compound  case  theory  remark  NQCC C_Q for ¹⁷O [MHz]
a-InGaZnO4  O atom (bonded to 1 In, 2 Ga and 1 Zn; 3.86 Å from the defect) at an O vacancy holding one H (charge +1; as H on metal; the missing O was bonded to 2 Ga and 2 Zn; nearest metals Zn at 1.7 Å, Ga at 1.7 Å, Ga at 2.3 Å, Zn at 2.6 Å and Zn at 3.6 Å)  HSE06 on r2SCAN geometries  such values missed their lab check; a learned potential made the glass  3.78